Calculated properties

Crystal, Symmetry, System, Method, Remark, "avg. phonon-defect scattering rate (ΔIFC only, f = 2 THz) [ns⁻¹]", "avg. phonon-defect scattering rate (ΔIFC only, f = 3 THz) [ns⁻¹]", "avg. phonon-defect scattering rate (ΔIFC only, f = 4 THz) [ns⁻¹]", "avg. phonon-defect scattering rate (ΔIFC only, f = 6 THz) [ns⁻¹]", "avg. phonon-defect scattering rate (ΔIFC only, f = 8 THz) [ns⁻¹]", "avg. phonon-defect scattering rate (ΔIFC only, f = 12 THz) [ns⁻¹]"
4H-SiC, P63mc, "Be on C's site, 4H polytype, quasi-cubic (k) C site, charge -2, no free-carrier scattering, 1e20 defects/cm³", PBEsol (partly with r2SCAN force constants) + T-matrix and Boltzmann transport, the same calculation in r2SCAN missed its lab check on dopants that give free carriers; the defect's scattering is probably a little low; the change in the bonds probably reaches beyond the atoms calculated, 0.21, 1.1, 4.0, 45, 140, 110